- ZrTaNb2 (P4/mmm), neutral Zr vacancy, 32-atom cell: r²SCAN mean outward displacement of first-shell atoms from the defect site -0.100 Å, largest displacement of a host atom 0.258 Å